Calculated properties

Within r²SCAN, TbAl2C2 (P-3m1) is found to have a shear modulus of elasticity of 130 GPa and a Young's modulus (Y) of 307 GPa.

Within r²SCAN's bands fitted to HSE06's (with spin-orbit coupling), NaAlSn₅ (P2₁) is found to have an energy gap E_g of the band structure used, at the HSE06+SOC level of 0.66 eV.

Within r²SCAN, Ba₂Ti₂GeO₈ (Cmm2) is found to have a calculated E_g^dir of 4.34 eV.

Within GW (G0W0@r²SCAN), B₂AsP (P-4m2) (start: r²SCAN) is found to have a calculated band gap of 2.00 eV.

RbTeO3 (I4mm) (gap: HSE06, wavelength: 589, thickness: 500) was studied in r²SCAN with independent particles and HSE06's gap, where its spread of the absorption onset energy E_onset between polarisations equals 0.00 eV, its abs. coeff. (589 nm) equals 0.00 per μm, its theoretical maximum solar cell efficiency for a film 500 nm thick equals 3.9 % and its independent-particle electronic dielectric constant equals 4.75.

Within r²SCAN+U, Bi₄Ti₃O₁₂ (I-43d) is found to have a highest zone-centre vibrational wavenumber excluding the longitudinal-optical (LO) shift of 825 cm^-1, a ratio of strongest-line to total infrared intensity (I_max/I_tot) of 59 %, an integrated molar absorption coefficient of the strongest IR line of 13921 km/mol per formula unit, a ΣI_IR/V (all modes) of 74.88 km/mol per Å³ and a strongest IR peak wavenumber of 661 cm^-1.

TlYO3 (Ibca) was studied in an optimally tuned hybrid with spin-orbit coupling, where its calculated band gap equals 2.29 eV.

The (001) surface of Cs2TlAs3P4 (Cc) was studied in r²SCAN+rVV10, where its surface formation energy equals 0.25 J/m².

Within r²SCAN, Mg₃Sb₂ (P2/m) is found to have a net spin moment of 0.00 μB/atom.

Within r²SCAN+U, SrBiFeTiO₆ (Pc) is found to have a bulk modulus B of 131 GPa.

Cu₂HgSiTe₄ (I-4) was studied in HSE06, where its calculated band gap equals 1.04 eV.

Within r²SCAN, from the optical spectrum, Ca4DyO5 (I4/m) is found to have a free-carrier plasma energy of 3.71 eV.

TiAg₂ (P6/mmm) was studied in G0W0@r²SCAN, where its G0W0 electron lifetime at 2 eV equals 2.6 fs, its electron IMFP at 2 eV (G0W0) equals 0.9 nm, its electron IMFP at 5 eV (G0W0) equals 0.7 nm, its G0W0 quasiparticle lifetime of holes 2 eV below the Fermi level equals 3.3 fs and its inelastic mean free path (IMFP) of 2 eV holes from G₀W₀ equals 2.7 nm.

Within r²SCAN+rVV10, SrSc₂S₄ (Pnma) is found to have a bulk modulus B of 78 GPa.

CsCl3 (Pnma) was studied in the Bethe-Salpeter equation (on r²SCAN's bands), where its Bethe-Salpeter binding energy E_b of the first singlet exciton equals 2.635 eV, its energy of the lowest singlet exciton relative to the lowest triplet equals 679.6 meV, its offset above S_1 of the lowest singlet exciton that is not optically dark equals 1672 meV and its first bright exciton energy above S_1 equals 1672 meV.

Within r²SCAN, the VMo₂(01-12) surface (P-3m1) is found to have a surface formation energy of 3.30 J/m².